compound; symmetry; case; expt.; theory; remark; result
Ta5As4; I4/m, No. 87; -; -; GGA-PBEsol; -; density of electronic states g(E) within roughly 0.4 eV on either side of the Fermi level 0.354 states/eV per atom
tiemannite (HgSe); -; (110) surface plane, 4.4 Å thick film; -; HSE06 hybrid DFT; -; conduction band minimum below the vacuum level 4.03 eV
ZrO2(100) surface; P4_2/nmc, No. 137; 7.2 Å thick film; ZrO2 (tetragonal, P42/nmc): mean surface energy 0.9 J/m² (nanostructure, surface enthalpy, nanocrystalline samples, area from XRD crystallite size, oxide melt solution calorimetry); BLYP; doubtful: it includes the strain energy of another functional's geometry; specific surface energy 0.74 J m-2
quartz (SiO2); P3_121, No. 152; gallium-for-silicon substitution, 1/9 substitution; -; PBE+D4; -; "total spin magnetic moment of the cell 1 Bohr magnetons; maximum local spin moment 0.197 Bohr magnetons"